DFT-PBEsol predicts that the (001) face of CuPd2Pt [Cmcm, orthorhombic] (film 9.6 angstroms in thickness) has a surface energy of 2.0 J/m2.
PET-MAD-S 1.6 (machine-learned potential) gives the (010) face of PdCs2S2 [Cmc2_1, orthorhombic] (film 12.5 angstroms in thickness) a surface energy of 0.5 J/m2.
DFT-PBEsol predicts that the (001) surface of BaIr2 [P4332] (10.0 Å film) has a surface energy of 1.5 J/m2.
DFT-HSE06 predicts that the (100) surface of Ti2RuNiGe2 [Pmn21] (11.4 Å film) (remark: doubtful: it includes the strain energy of another functional's geometry) has a surface energy of 2.2 J/m2.
PET-OMat-S (machine-learned potential) predicts that the (001) face of CoZrGe [Pnma, orthorhombic] (film 3.6 angstroms in thickness) has a surface energy of 1.9 J/m2.
DFT-HSE06 gives the (11-20) face of In4Ag2Au3 [P3m1, trigonal] (film 9.0 angstroms in thickness) (remark: doubtful: it includes the strain energy of another functional's geometry) a surface energy of 0.7 J/m2.
DFT-r2SCAN gives the (100) surface of KAg2PSe4 [I-42m] (10.3 Å film) a surface energy of 0.2 J/m2.
DFT-r2SCAN predicts that the (10-10) face of hexagonal RuScSi (film 5.9 angstroms in thickness) has a surface energy of 2.3 J/m2.